When Fm-3m BaTe(100) on Im-3 IrP3(100) is calculated with r2SCAN+rVV10 with HSE06 band edges, the hole barrier from BaTe into IrP3 is -1.17 eV and the electron barrier from IrP3 into BaTe is 0.17 eV.
We ran r2SCAN+rVV10 on iridium (001) bonded to lanthanum aluminate (10−10) (remark: this method failed a lab check: a work of adhesion's change between two substrates) and found that its reversible work per unit area to separate the interface into two free surfaces is 1.36 J/m2, its W_adh (upper limit 2 × metal surface energy) is 1.36 J/m2 and its contact angle (CA) is 128 degrees.
We ran r2SCAN+rVV10 with HSE06 band edges on a Fddd scandium(III) selenide (001)/Pnma molybdenum trioxide (100) junction and found that its hole barrier from Sc2Se3 into MoO3 is 2.97 eV and its electron barrier from MoO3 into Sc2Se3 is 1.02 eV.
When chromium monoboride deposited on indium phosphide (100) is calculated with r2SCAN with HSE06 band edges (remark: this method failed its lab check), the n-type SBH is 0.17 eV and the p-type SBH is 1.17 eV.
When P6_3/mmc vanadium aluminum carbide (0001)/R-3m barium hexafluorotitanate (11-20) is calculated with r2SCAN+rVV10 with HSE06 band edges (remark: this method failed a lab check: a barrier's change between two metals on one substrate), the n-type SBH is 0.53 eV and the p-type SBH is 6.10 eV.
We ran r2SCAN+rVV10 on monolayer MoSSe (S side down) on Sn(101) and found that its unrelaxed work of adhesion is 0.404 J/m2, its vertical separation d_z at the interface is 2.936 angstrom, its WF of the contact is 4.397 eV and its vacuum level change (sheet-covered minus bare surface) is -0.291 eV.
When monolayer bismuth oxychloride in contact with silver (111) is calculated with r2SCAN+rVV10, the unrelaxed work of adhesion is 0.383 J/m2, the vertical separation d_z at the interface is 2.924 angstrom, the WF of the contact is 4.617 eV and the vacuum level change (sheet-covered minus bare surface) is -0.239 eV.
When the crystalline Ru3Sc/amorphous alumina interface, interfacial oxygen 2 nm⁻² is calculated with r2SCAN meta-GGA (remark: a learned potential made the glass), the work function Φ of the detached electrode is 3.534 eV and the unrelaxed W_sep is 3.166 J/m2.
We ran r2SCAN+rVV10 with HSE06 band edges on a P6_3/mmc indium monoselenide (0001)/P3_121 barium zincate (10-10) junction and found that its hole barrier from InSe into BaZnO2 is 0.39 eV and its electron barrier from BaZnO2 into InSe is -2.47 eV.
We ran r2SCAN meta-GGA on NbSn2 deposited on aluminum nitride (10-10) and found that its specific interfacial energy is 2.21 J/m2.
When β-Al0.75In0.25GaO3/β-Al1.25In0.5Ga0.25O3 on β-Ga2O3(−201) is calculated with a dielectric-dependent hybrid+SOC, the electron barrier from β-Al0.75In0.25GaO3 into β-Al1.25In0.5Ga0.25O3 is 0.127 eV, the calculated E_g(β-Al0.75In0.25GaO3) is 5.527 eV and the calculated E_g(β-Al1.25In0.5Ga0.25O3) is 5.586 eV.
We ran r2SCAN+rVV10 on tin (100) bonded to indium tantalate (−111) (remark: this method failed a lab check: a work of adhesion's change between two substrates) and found that its reversible work per unit area to separate the interface into two free surfaces is 0.66 J/m2, its W_adh (upper limit 2 × metal surface energy) is 0.66 J/m2 and its contact angle (CA) is 83 degrees.
We ran r2SCAN+rVV10 on C2/c yttrium orthosilicate (11-1)/Fm-3m palladium (111) (remark: this method missed its lab check) and found that its film electronic permittivity (out-of-plane) is 3.34.
We ran r2SCAN+rVV10 with HSE06 band edges on nickel (001) bonded to corundum-type alumina (01−12) and found that its n-type SBH is 4.18 eV. Experiment gives Ni on Al2O3 a Schottky barrier for electrons of 3.5 eV (approximate, MOCVD film on GaN, reverse bias -1 V, thermal I-V activation energy).
We ran r2SCAN with hybrid band edges on gallium nitride covered by amorphous Er0.6La0.4O1.5 (remark: a learned potential made the glass; 4f levels left out) and found that its hole barrier from GaN into Er0.6La0.4O1.5 is 0.432 eV.
We ran dielectric-dependent PBE0 on indium arsenide covered by amorphous TaO2.14N0.24 (remark: a learned potential made the glass; this method failed its lab check) and found that its calculated insulator band gap is 4.783 eV.
When an I-42d copper aluminum ditelluride (110)/F-43m zinc telluride (110) junction is calculated with r2SCAN+rVV10 with HSE06 band edges, the hole barrier from CuAlTe2 into ZnTe is 0.17 eV.
We ran r2SCAN+rVV10 with HSE06 band edges on tungsten diselenide/titanium nitride bromide bilayer (remark: unreliable, as it has next to no gap; this method failed a lab check: barrier for holes) and found that its hole barrier from TiNBr into WSe2 is -1.635 eV.
When crystalline Pt3Ni on amorphous Al2O3 with 2 O/nm² between them is calculated with r2SCAN meta-GGA (remark: a learned potential made the glass; this method failed its lab check), the effective work function (EWF) is 5.791 eV.
We ran r2SCAN with HSE06 band edges on europium disilicide deposited on silicon (110) (remark: this method failed its lab check) and found that its n-type SBH is 0.59 eV and its p-type SBH is 0.53 eV.
When platinum (001) bonded to hafnium silicate (100) is calculated with r2SCAN+rVV10, the film–substrate separation is 1.80 angstrom.
We ran r2SCAN+rVV10 on I4/mcm titanium diantimonide (112)/Pnma calcium scandate (100) (remark: this method failed a lab check: work of separation) and found that its work per unit area to separate the interface into two free surfaces is 0.94 J/m2.
We ran r2SCAN meta-GGA on the crystalline TaVN2/amorphous hafnium silicate interface (remark: a learned potential made the glass; this method failed its lab check) and found that its effective work function (EWF) is 4.069 eV.
We ran HSE06+SOC on Hg0.375Cd0.625Te/In0.8125Ga0.1875Sb, (110) orientation, at the in-plane lattice constant of InSb (remark: a layer has next to no gap; this method failed a lab check: barrier for electrons) and found that its electron barrier from Hg0.375Cd0.625Te into In0.8125Ga0.1875Sb is -0.205 eV.